Simulation summary

YCoC (P42/mmc) by r2SCAN+rVV10 → highest plasma frequency of any direction 2.43 eV
TaSiAs (P4/nmm) by r2SCAN+rVV10 → highest plasma frequency of any direction 3.07 eV, difference between the highest and the lowest plasma frequency 0.47 eV
Sr2PtGaGe2 (Fmmm) by r2SCAN+rVV10 → highest plasma frequency of any direction 4.20 eV, difference between the highest and the lowest plasma frequency 1.79 eV
Y4C4I3Br (Cm) by r2SCAN+rVV10 → highest plasma frequency of any direction 4.49 eV, mean plasma frequency within the layers 3.83 eV